First-principles data

cubic palladium silver sulfide Pd6Ag2S (Fm-3m) by r2SCAN → states at the Fermi level 0.30 per eV per atom
tetragonal calcium platinum copper silicide Ca2Pt4CuSi3 (P-4m2) by r2SCAN → states at the Fermi level 0.52 per eV per atom
Ba8RhPd2Pt (Cmmm) by r2SCAN → states at the Fermi level 0.44 per eV per atom
GdRhI (P-3m1) by r²SCAN+rVV10 → states at the Fermi level 0.11 per eV per atom
orthorhombic intermetallic Y3Sc (Imm2) by r2SCAN → states at the Fermi level 0.87 per eV per atom
monoclinic AsRh4Si3 (Pm) by r2SCAN → states at the Fermi level 0.19 per eV per atom
orthorhombic intermetallic NaLi2In6 (Immm) by r2SCAN → states at the Fermi level 0.25 per eV per atom
orthorhombic barium gallium tin silicide Ba3Ga2SnSi (Imm2) by r2SCAN → states at the Fermi level 0.33 per eV per atom